DFT results

Q: What does MS2 give for Y2Ga2Ge2N (I4/mmm, #139)?
A: The mean density of states in a window of roughly ±0.2 eV centred on EF is 0.368 states/eV per atom.

Task: estimate the LDA result for Ge2Si (P-62m).
Answer: mean density of states in a window of roughly ±0.2 eV centred on EF 0.427 states/eV per atom